barium calcium telluride (Ba4CaTe5) (R-3m, No. 166)
functional: HSE06
volume: 41.3 Å³ per atom

BiGa2Rh4Nb4Sb (I-4, No. 82)
functional: r2SCAN+rVV10
volume: 18.7 Å³ per atom

CoAl (P6/mmm)
functional: PBEsol
volume: 13.6 Å³ per atom

BaEuIr2Ge6 (Amm2)
functional: MACE-MPA-0 (machine-learned potential)
volume: 21.1 Å³ per atom

Zr-Cu-In compound ZrCuIn (P63/mmc, No. 194)
functional: PBEsol
volume: 17.9 Å³ per atom

ScHfZr3 (Cm)
functional: optB86b-vdW
volume: 22.5 Å³ per atom

BSiAsN4 (R3, No. 146)
functional: MS0
volume: 12.9 Å³ per atom

gold copper indium oxide (AuCuIn2O4) (P-6m2, No. 187), 4 GPa
functional: LDA
volume: 13.4 Å³ per atom

Cd4PbS3Te2 (R3m)
functional: HISS+SOC
volume: 30.7 Å³ per atom

B2NP (P-4m2, No. 115)
functional: vdW-DF3-opt2
volume: 8.7 Å³ per atom

Zn-Mg compound Zn3Mg (P63/mmc, No. 194)
functional: PET-OMat-S (machine-learned potential)
volume: 16.2 Å³ per atom

HfTaIn4 (P4/mmm)
functional: HSE06
volume: 22.4 Å³ per atom